Computed values

At the r²SCAN+rVV10//rev-vdW-DF2 level, SiHCl3 adsorbate on CoSi2(111) (Si termination) precovered with diisopropyl-diazabutadiene at 0.7 nm⁻² (1.49 nm² cell, iPr-dad: 1,4-diisopropyl-1,4-diazabutadiene) (remark: the same calculation in rev-vdW-DF2 missed its lab check on clean surfaces; the clean surface's cell may differ in width) shows a change in adsorption energy from the clean surface (positive if weaker) of -0.10 eV.

At the r²SCAN+rVV10//rev-vdW-DF2 level, CH3CH2OH on the (111) surface of rhodium precovered with 3.0 CH2CHCH2 species per nm² (supercell area of 1.01 nm²) (remark: the same calculation in rev-vdW-DF2 missed its lab check on clean surfaces; the slab's lower magnetic state isn't used; it binds differently on the clean surface) shows a change in adsorption energy from the clean surface (positive if weaker) of 0.22 eV.

According to optB88-vdW//rev-vdW-DF2, N2H4/Ru(0001) precovered with hfac at a density of 1.3 nm⁻² (1.59 nm² cell, hfac: hexafluoroacetylacetonate) (remark: the same calculation in rev-vdW-DF2 missed its lab check on clean surfaces; the clean surface's cell may differ in width) has a change in adsorption energy from the clean surface (positive if weaker) of -0.79 eV.

At the r²SCAN+rVV10//rev-vdW-DF2 level, HCl adsorbed on the H-precovered Al-terminated θ-CuAl2(001) surface (19.2 H atoms/nm²) (supercell area of 1.46 nm²) (remark: the same calculation in rev-vdW-DF2 missed its lab check on clean surfaces; an adsorbed state may be short-lived) shows a change in adsorption energy from the clean surface (positive if weaker) of 0.08 eV.

At the rev-vdW-DF2 level, Ni(tmeda)Cl2 adsorbed on Ni/Si-terminated NiSi(111) precovered with 2.6 N(CH3)2 per nm² (1.54 nm² cell, tmeda: tetramethylethylenediamine) (remark: this method missed its lab check on clean surfaces; an adsorbed state may be short-lived; it may split as it lands; it binds differently on the clean surface) shows a change in adsorption energy from the clean surface (positive if weaker) of 1.36 eV.

At the RPBE//rev-vdW-DF2 level, MoO2F2 on the (110) surface of molybdenum precovered with 23.2 boron atoms per nm² (supercell area of 1.12 nm²) (remark: the same calculation in rev-vdW-DF2 missed its lab check on clean surfaces; it may split as it lands) shows a change in adsorption energy from the clean surface (positive if weaker) of 1.81 eV.

According to RPBE//rev-vdW-DF2, Sc(Me-amd)Cp2 adsorbed on Al/Sc-terminated Al3Sc(111) precovered with 2.0 Me-amd per nm² (2.03 nm² cell, Me-amd: N,N'-dimethylacetamidinate) (remark: the same calculation in rev-vdW-DF2 missed its lab check on clean surfaces; it binds differently on the clean surface) has a change in adsorption energy from the clean surface (positive if weaker) of 0.50 eV.

According to optB88-vdW//rev-vdW-DF2, SiH3N(CH3)2 adsorbed on the Si-terminated NbSi2(10-12) surface pre-covered by 16.3 F nm⁻² (supercell area of 1.53 nm²) (remark: the same calculation in rev-vdW-DF2 missed its lab check on clean surfaces; the surface itself rearranges; it may split as it lands; an adsorbed state may be short-lived; the layer has a lower arrangement that the search missed; may include a further rebuilding of the surface; it binds differently on the clean surface) has a change in adsorption energy from the clean surface (positive if weaker) of 0.83 eV.